Computed values

[r2SCAN meta-GGA] Ca2PdPtZn (Imm2, no. 44): field gradient Vzz (Ca) = -2.43 ×10²¹ V/m², field gradient's asymmetry (Ca) = 0.81, quadrupole coupling size (Ca) = 2.40 MHz, highest NQR line (Ca) = 0.477 MHz, field gradient Vzz (Pd) = -14.8 ×10²¹ V/m², field gradient's asymmetry (Pd) = 0.72
[r2SCAN meta-GGA] CCl2N2SrYb (Cm, no. 8): field gradient Vzz (C) = -4.16 ×10²¹ V/m², field gradient's asymmetry (C) = 0.04